First-principles data

When an O atom (bonded to 3 Ga at 1.85 to 1.90 Å) (the highest in coupling of 3 such) in amorphous In-Ga oxide (In:Ga = 1:5) (defect-free, quenched sample 7) is calculated with r²SCAN (remark: such values missed their lab check; a learned potential made the glass), the C_Q(¹⁷O) is 6.21 MHz and the η$_Q$ is 0.09. When O on N's site next to Ti on Al's site in wurtzite AlN (P63mc) (charge +1, spin 1/2, about Cs symmetry, nucleus: Al with 4 N at 1.89 to 1.90 Å, 3.18 Å from the atom with the most spin, mean of 2 alike) is calculated with HSE06 (remark: the isotropic part lacks core polarization), the isotropic hyperfine parameter a for ²⁷Al is 3.68 MHz and the ²⁷Al anisotropic hyperfine constant b (A∥ = a + 2b) is 0.66 MHz. We ran r2SCAN-D4/SMD//B3LYP-D4 on the aqueous cleavage of the In-O bond of In(OH)2(H2O)-OZn(OH)(H2O)2 (a cluster model of an oxide of In, Ga, Zn or Sn, such as IGZO or ITO) by F⁻ (3 further explicit waters, etchant at 1 mol/L, a path on which the metal first binds the new group) (remark: this method missed its lab check; the change with temperature is unreliable; the metal has fewer neighbors than in many solids, so may react far more easily than its film; the metal may hold too few waters; ωB97M-V's barriers on metals are below measured ones; forms with a further bridge, which can be much lower, were left out) and found that its log10 of the pseudo-first-order Eyring rate constant per bond in s⁻¹ at 80 °C and 1 mol/L etchant is 7.9. When CH$_3$CHC* → CH$_2$CHC* + H* on Si/Ti-terminated Ti$_5$Si$_3$(0001) is calculated with harmonic transition-state theory on RPBE//rev-vdW-DF2 (remark: the program warned about an electronic state; the barrier may be too low, as DFT didn't follow the whole path), the 200 °C forward rate constant, log10(k/s⁻¹) is 7.2, the 300 °C forward rate constant, log10(k/s⁻¹) is 8.2, the 400 °C forward rate constant, log10(k/s⁻¹) is 9.0 and the log10(k$_{rev}$/s⁻¹) at 300 °C, per site at unit coverages is 0.0. When SiF$_4$* → SiF$_3$* + F* on Ru/Si-terminated CsCl-type RuSi(110) with 14.4 Si/nm² preadsorbed (0.97 nm² cell) is calculated with r2SCAN+rVV10//rev-vdW-DF2 (remark: the same calculation in rev-vdW-DF2 missed its lab check on clean surfaces' barriers; the surface itself rearranges), the activation energy of the reverse reaction from the separately adsorbed products is 1.11 eV. We ran transition-state theory on rev-vdW-DF2//r2SCAN+rVV10 on the etch step (*Si)(*SiH)2Si(CH3) + H2O(g) → (*Si)(*SiH)Si(CH3)(OH) + *SiH2 (H2O breaking the Si-Si chain bond) on Si(110) surface with each topmost Si atom bonded to one H atom (1.25 nm² cell) (remark: r2SCAN+rVV10 missed its lab check on barriers) and found that its log10 of the forward rate per vacant site (s⁻¹) from the gas at a reactant partial pressure of 1 Torr and 25 °C is -34.3, its log10 of the forward rate per vacant site (s⁻¹) from the gas at a reactant partial pressure of 1 Torr and 250 °C is -18.8, its log10 of the forward rate per vacant site (s⁻¹) from the gas at a reactant partial pressure of 1 Torr and 600 °C is -10.4, its log₁₀ of the surface reaction rate constant k (s⁻¹) from the adsorbed state at 25 °C is -28.4 and its log₁₀ of the surface reaction rate constant k (s⁻¹) from the adsorbed state at 250 °C is -12.1. We ran RPBE//r2SCAN+rVV10 on the reaction MoF6 → MoF5* + F* (dissociative adsorption) on bare Cu(111) (0.88 nm² cell) (remark: r2SCAN+rVV10 missed its lab check on barriers; a higher saddle may lie on the way; its electronic state is in doubt; the path was followed in a higher electronic state) and found that its activation energy with respect to the adsorbed reactant is 1.73 eV, its saddle-point energy relative to the separated reactants is 1.75 eV and its energy barrier of the reverse step is 0.20 eV. We ran HSE06 on the oxygen vacancy near the interface between Al$_2$O$_3$ and In-terminated InP(001) (0.1 Å into the amorphous Al2O3 from interface 1, the upper cation-terminated (001) face of InP against Al2O3, at a site bonded to 1 Al + 2 In) (remark: one site in one model; this method missed its lab check) and found that its Fermi contact coupling of 115In at the atom carrying the most spin, charge state +1 is 612.1 MHz. When gaseous Al(NMe2)2 (name: bis(dimethylamido)aluminium) is calculated with binary-encounter-Bethe (BEB) theory on G0W0 levels//ωB97X-D3(BJ) (remark: not checked against measurements), the Maxwellian electron-impact ionization rate coefficient at T$_e$ = 2 eV is 1.1e-15 m³/s, the Maxwellian electron-impact ionization rate coefficient at T$_e$ = 3 eV is 6.5e-15 m³/s, the Maxwellian electron-impact ionization rate coefficient at T$_e$ = 5 eV is 3.4e-14 m³/s and the Maxwellian electron-impact ionization rate coefficient at T$_e$ = 10 eV is 1.6e-13 m³/s. We ran RPBE on rescaled r2SCAN geometries on S interstitial migration in ditantalum nitride (Ta$_2$N) (P$\bar{3}$1m) (at rest S takes a site of N and pushes that atom out) (remark: not checked against measurements; the lowest interstitial has a host atom off its site, which may take a high barrier to reach; in the undisturbed crystal it would dissolve less, bind to vacancies more strongly and perhaps move faster; reaching this path from the most stable site may cost more) and found that its energy barrier to diffusion parallel to the (001) plane uncorrected for zero-point vibrations is 1.72 eV and its diffusion barrier in the (001) plane with r2SCAN zero-point correction is 1.69 eV. When an O atom (bonded to 1 In and 2 Ga; 2.87 Å from the defect) at an O vacancy holding one H (charge -1; as H on metal; the missing O was bonded to 2 In and 2 Ga; nearest metals Ga at 1.6 Å, Ga at 1.7 Å, In at 2.5 Å, In at 2.9 Å and In at 3.5 Å) in a-InGaZnO (In:Ga:Zn = 3:2:1) is calculated with LAK on r2SCAN geometries (remark: such values missed their lab check; a learned potential made the glass; metals trap two of the electrons, and in HSE06 such forms are almost never as stable as charge +1; includes a lasting rearrangement of the glass), the C_Q(¹⁷O) is 4.12 MHz. When Li on Ga's site next to Zn on Ga's site in wurtzite GaN (P63mc) (net spin 1 μB at charge 0 and 2 μB at charge -1, in a metastable form at charge -1) is calculated with r²SCAN (remark: the spin is unsure; such energies were too low in their lab check), the E$_{abs}$ for electron photoemission to the conduction band from q = -1 (vertical) is 1.08 eV and the vertical emission energy for radiative hole capture at charge state -1 is 1.28 eV. We ran r2SCAN+rVV10 on the initially bare monoclinic WO$_3$ (001) surface at a HCl coverage of 5.5 nm⁻² (1.08 nm² cell) and found that its mean atoms-in-molecules (AIM) charge by Bader partitioning for added H with O coordination number 1 is 0.65 e and its average H–O distance for added H with 1 bonded O neighbours is 1.018 Å. When F incorporated on the O sublattice in wurtzite beryllium oxide (net spin 0 μB at charge +1 and 1 μB at charge 0) is calculated with r²SCAN (remark: one charge is never the lowest (negative U); this method missed its lab check), the transition level ε(0/+) measured from the VBM is 7.43 eV and the donor ionization energy (0/+) is 1.12 eV. We ran HSE06 on r2SCAN+rVV10 geometries on a (110) BaTiO$_3$/BaSnO$_3$ perovskite SL (2 and 2 cation planes in turn, stress-free, space group Pma2) (remark: not checked against measurements) and found that its calculated electronic band gap is 3.91 eV. When an Al atom (bonded to O and 2 C, and to F of the surface) of intact adsorbed AlMe2(OiPr) on fluorinated ($\bar{1}$11) face of monoclinic-phase HfO$_2$ carrying 18.3 fluorine atoms per square nanometer (coverage 0.76 per nm²) is calculated with r2SCAN ΔSCF on r2SCAN+rVV10 geometries (remark: its lab check passed, but had no case like this; the surface is metastable, as it has a lower form; its calibration, in a metal, may not carry over; a bond of the surface opens), the Al 2p3/2 binding energy (referenced to the vacuum level of the adsorbate-free surface, calibrated to one measured line) is 80.30 eV. We ran PBEsol ΔSCF on r2SCAN geometries on an O atom (bonded to 2 Al at 1.77 to 1.87 Å and 1 W at 2.53 Å; bonded to the added W; 4.6 Å into the amorphous Al2O3 from the electrode's outer plane) at W on Al's site (2.4 Å into the amorphous Al2O3 from the electrode's outer plane) in a stack of amorphous Al2O3 between W(110) electrodes with 6.2 more O per nm² (remark: atoms' shifts narrowly missed their lab check; one small model of the interface; the stack has a lower, rebuilt form; includes a wider rearrangement of the stack; the oxide's binding energies are probably too high) and found that its Fermi-level-referenced O 1s binding energy (calibrated with one measured line) is 530.12 eV. We ran ωB97X-D3(BJ) on the product complex of the gas-phase protolysis Ru(C2H5)Cp(CO)2 + HBr → Ru(C2H5)Br(CO)2 + CpH (singlet) and found that its entropy with respect to the infinitely separated reactants (298 K, 1 bar) is -151.3 J/(mol K) and its Hirshfeld charge of the first reactant fragment is 0.29 e. When Ca incorporated on the Sn sublattice in rutile tin dioxide (P4$_2$/mnm) (charge 0, spin 1, about C2v symmetry, nucleus: O with 2 Sn at 2.13 to 2.14 Å and 1 Ca at 2.38 Å, with the most spin, mean of 2 alike) is calculated with HSE06, the site-projected net spin of p character (PAW sphere) is 0.714 electrons. We ran ωB97M-V//r2SCAN+rVV10 on the reaction O-H* + VOCl3 → O-VOCl2* + HCl (first ligand exchange) on hydroxylated (0001) surface of α-Al$_2$O$_3$ with a bridging OH density of 15.3 nm⁻² (1.37 nm² cell) (remark: not checked against measurements) and found that its energy of the separated products relative to the separated reactants is -0.41 eV, its energy of the separated products relative to the separated reactants, at the best site found is -1.00 eV, its product-complex energy relative to the separated reactants (products adsorbed, not yet desorbed) is -0.90 eV and its E$_{des}$ of the gaseous product is 0.49 eV. When an In atom (bonded to 5 O; 3.64 Å from the defect) at an O vacancy (charge +2; the missing O was bonded to 1 In and 2 Ga; nearest metals Ga at 1.9 Å, Ga at 2.1 Å, In at 2.4 Å, In at 3.4 Å and In at 3.6 Å) in amorphous In-Ga-O with In:Ga = 1:1 is calculated with LAK on r2SCAN geometries (remark: such values missed their lab check, which had only other elements; a learned potential made the glass), the ¹¹⁵In C_Q is 147 MHz. We ran r2SCAN+rVV10 on Br incorporated on the S sublattice in 3R-molybdenum disulfide (R3m) (on the 3a site with 3 Mo neighbours at a mean 2.40 Å) (remark: the spin is unsure) and found that its unpaired electron number in the q = +1 state is 0.0, its unpaired electron number in the q = 0 state is 1, its unpaired electron number in the q = -1 state is 2, its on-site magnetic moment of Br in the 0 charge state, integrated over the PAW sphere is 0.05 μB and its on-site magnetic moment of Br in the -1 charge state, integrated over the PAW sphere is 0.09 μB. We ran r²SCAN on scandium trialuminide (Al$_3$Sc) (Pm$\bar{3}$m) (L12 structure, in shear on (110) along [001], other stresses relaxed) and found that its ΔV/V$_0$ at shear strain γ = 21% is 5.3 %. We ran PBE0-D3(BJ)/SMD//B3LYP-D4 with 12 explicit outer waters on [Y(NO$_3$)(H$_2$O)$_7$]²⁺ = [Y(NO$_3$)(OH)(H$_2$O)$_5$]⁺ + H$_2$O + H⁺ (aqueous) (ligand, in any protonation state: nitrate) (remark: the same calculation in ωB97M-V/SMD missed its lab check; the method's mean absolute error on like measurements is 2.2 log units) and found that its −log₁₀ K$_a$ (T = 25 °C) is 4.8. When an extra La atom in amorphous Na2Si2O5 (mean over cells' lowest sites) is calculated with r2SCAN+rVV10 on r2SCAN geometries (remark: not checked against measurements; a learned potential made the glass; a charge between them is left out, as it didn't stay on the guest), the transition level ε(+/3+) measured from the VBM is 2.96 eV. When atomic N adsorbed on bare zinc-blende ZnS(110) (coverage 0.82 per nm²) is calculated with r2SCAN+rVV10 (remark: a bond of the surface opens), the slab deformation energy is 2.22 eV, the E$_{int}$ between the deformed adsorbate and surface is -4.37 eV, the E$_c$^nl contribution to E$_{ads}$ is -0.08 eV, the ΔE$_{ZPE}$ on adsorption is 0.09 eV and the highest harmonic vibrational frequency of the adsorbate is 883 1/cm. When the CHCHCHCHC* + O* → CCHCHCHC* + OH* step on the (111) surface of Pt is calculated with optB88-vdW//rev-vdW-DF2 (remark: not checked against measurements), the reaction energy E$_{rxn}$, non-interacting separate adsorbates is -0.24 eV. We ran r2SCAN+rVV10 on a V monomer on bare MgO(100) (remark: functionals disagree on its spin) and found that its d$_{min}$(adatom–O) at the saddle point of the lowest-energy hopping path is 2.13 Å, its z$_{TS}$ − z$_{top}$(clean) for the lowest-barrier hop is 1.92 Å, its Bader partial charge at the lowest-barrier hop's transition state is 0.06 e and its magnitude of the Hirshfeld atomic spin population N↑ − N↓ of the adatom at the easiest hop's saddle point is 2.88 μB. When H interstitial in amorphous Sn-Zn-O (Sn:Zn = 1:2) (154-atom sample no. 1) is calculated with HSE06 (relaxed in HSE06) + transition-state theory with r2SCAN prefactors (remark: a learned potential made the glass; the activation energy is too high, to judge by measurements on In-Ga-Zn oxides), the log D (base 10, D in cm²/s) for the +1 charge state at 100 °C is -18.4, the log D (base 10, D in cm²/s) for the +1 charge state at 200 °C is -15.1, the log D (base 10, D in cm²/s) for the +1 charge state at 300 °C is -13.0 and the log D (base 10, D in cm²/s) for the +1 charge state at 400 °C is -11.5. We ran r²SCAN on TaAl3 (I4/mmm) (D022 structure, under a constant hydrostatic tension of 2 GPa, in tension along [001], other stresses relaxed, stress and strain counted from the hydrostatic state) and found that its [100] lateral strain at a longitudinal tensile strain of 1% is -0.1 %, its [100] lateral strain at a longitudinal tensile strain of 2.5% is -0.3 %, its [100] lateral strain at a longitudinal tensile strain of 5% is -0.6 %, its [100] lateral strain at a longitudinal tensile strain of 7.5% is -0.8 %, its [100] lateral strain at a longitudinal tensile strain of 10% is -1.0 % and its [100] lateral strain at a longitudinal tensile strain of 12.5% is -1.1 %. When Mg on B's site next to O on N's site in h-BN (P63/mmc) (at the measured lattice, charge -1, spin 1/2, about Cs symmetry, nucleus: N with 3 B at 1.45 to 1.50 Å, 4.05 Å from the atom with the most spin, mean of 2 alike) is calculated with PBEsol on HSE06 geometries, the ¹⁴N isotropic hyperfine coupling constant is 1.44 MHz, the ¹⁴N anisotropic hyperfine constant b (A∥ = a + 2b) is 0.17 MHz, the quadrupolar coupling constant C$_Q$ for nitrogen-14 is 0.37 MHz and the N↑ − N↓ in the atom's Voronoi cell is 0.003 electrons. When one impact of a neutral 25 eV Ar atom on molybdenum (110) with 0.5 monolayer of adsorbed oxygen in threefold hollow sites, forming a (2×1) superstructure (incident along the normal, aimed at a point 0.1 Å from the highest atom, which is O, on a line that passes 0.10 Å from O 1.1 Å above the top and 1.65 Å from Mo at the top, slab at 0 K, depths below the host's highest atom, negative above it) is calculated with r2SCAN molecular dynamics (remark: one trajectory, not a mean), the projectile KE after 1.2 fs is 25.02 eV, the projectile KE after 7.1 fs is 24.85 eV, the projectile KE after 13.1 fs is 23.21 eV, the projectile KE after 19.6 fs is 14.91 eV, the projectile KE after 24.6 fs is 6.77 eV and the projectile KE after 32.8 fs is 1.35 eV.